First-principles data

LAK ΔSCF on r2SCAN geometries gives a Zn atom (neighbours O at 2.01, 2.02, 2.36 and 2.50 Å; H at 1.53 Å; nearest metal Ga at 2.80 Å; 1.53 Å from the defect) at an O vacancy holding two H (charge 0; as two H on metals; the missing O was bonded to 2 In and 1 Ga; nearest metals Ga at 1.9 Å, In at 2.0 Å, In at 2.5 Å, Zn at 3.1 Å and Ga at 3.4 Å) in a-InGaZnO$_{4}$ obtained at a quenching rate of 3 K ps⁻¹ (remark: not checked against measurements; a learned potential made the glass) a XPS chemical shift ΔE$_{b}$ of the Zn 2p level relative to its mean in the defect-free film of -0.07 eV.
HSE06 ΔSCF on r2SCAN geometries gives a Zn atom (neighbours O at 1.90, 1.98, 2.02 and 2.06 Å; nearest metal Zn at 3.05 Å; 2.55 Å from the defect) at interstitial H (charge +1; as a hydroxyl; nearest metals Zn at 2.5 Å, Zn at 2.6 Å, In at 2.8 Å, Zn at 2.8 Å and Zn at 2.9 Å) in a-InGaZnO (In:Ga:Zn = 1:1:2) (remark: not checked against measurements; a learned potential made the glass; without the cell's charged background, about 0.2 eV higher per unit of positive charge) a XPS chemical shift ΔE$_{b}$ of the Zn 2p level relative to its mean in the defect-free film of -0.16 eV.
r2SCAN ΔSCF gives the metal atom (of those within 4 Å) whose 1s level changes most at an O vacancy (charge +2) in a-InGaZnO (In:Ga:Zn = 5:1:6) (remark: not checked against measurements; a learned potential made the glass; without the cell's charged background, about 0.2 eV higher per unit of positive charge; some sites include a lasting rearrangement of the glass) a Zn 2p core-level shift (CLS) averaged over 8 Zn sites and referenced to the mean Zn binding energy in the defect-free film of 0.39 eV, a lowest Zn 2p binding energy shift among 8 Zn sites with respect to the Zn average in the defect-free film of -0.32 eV and a Zn 2p core-level binding energy shift relative to the Zn average in the defect-free film (maximum over 8 sites where the atom is Zn) of 0.90 eV.
HSE06 ΔSCF on r2SCAN geometries gives a Zn atom (neighbours O at 1.98, 2.02 and 2.08 Å; H at 1.59 Å; nearest metal Ga at 2.78 Å; 1.59 Å from the defect) at an O vacancy holding two H (charge 0; as two H on metals; the missing O was bonded to 2 In, 1 Ga and 1 Zn; nearest metals Zn at 1.9 Å, In at 2.2 Å, Ga at 2.3 Å, In at 2.6 Å and Zn at 3.1 Å) in a-InGaZnO (In:Ga:Zn = 2:1:2) (remark: not checked against measurements; a learned potential made the glass; includes a lasting rearrangement of the glass) a XPS chemical shift ΔE$_{b}$ of the Zn 2p level relative to its mean in the defect-free film of 0.70 eV.